r2SCAN+rVV10 predicts that TaTe5 in Cmcm has a Bader partial charge averaged over Ta sites of 1.38 e and a Bader partial charge averaged over Te sites of -0.28 e. r2SCAN+rVV10 gives BaYAuSe3 in Cmcm a Bader partial charge averaged over Ba sites of 1.45 e, a Bader partial charge averaged over Y sites of 1.96 e, a Bader partial charge averaged over Au sites of -0.24 e and a Bader partial charge averaged over Se sites of -1.06 e. r2SCAN+rVV10 gives C30H30Dy2N2O16 in P-1 a Bader partial charge averaged over N sites of -1.31 e, a Bader partial charge averaged over H sites of 0.15 e, a Bader partial charge averaged over Dy sites of 2.30 e, a Bader partial charge averaged over C sites of 0.46 e and a Bader partial charge averaged over O sites of -1.27 e. DFT-r2SCAN predicts that NiRh4CuGa2 in P4/mmm has a Bader partial charge averaged over Ni sites of 0.32 e, a Bader partial charge averaged over Rh sites of -0.45 e, a Bader partial charge averaged over Cu sites of 0.23 e and a Bader partial charge averaged over Ga sites of 0.63 e. DFT-r2SCAN predicts that CdPd2(PO4)2 in Fddd has a Bader partial charge averaged over Cd sites of 1.47 e, a Bader partial charge averaged over Pd sites of 1.02 e, a Bader partial charge averaged over P sites of 3.86 e and a Bader partial charge averaged over O sites of -1.41 e. DFT-r2SCAN gives Y2CuZn in Fm-3m a Bader partial charge averaged over Y sites of 1.50 e, a Bader partial charge averaged over Cu sites of -1.52 e and a Bader partial charge averaged over Zn sites of -1.49 e. r2SCAN+rVV10 gives Sr2HgO2At2 in C2/m a Bader partial charge averaged over Sr sites of 1.58 e, a Bader partial charge averaged over Hg sites of 0.74 e, a Bader partial charge averaged over O sites of -1.25 e and a Bader partial charge averaged over At sites of -0.70 e. r2SCAN+rVV10 gives TlCa3I8 in R-3m a Bader partial charge averaged over Tl sites of 0.67 e, a Bader partial charge averaged over Ca sites of 1.52 e and a Bader partial charge averaged over I sites of -0.65 e.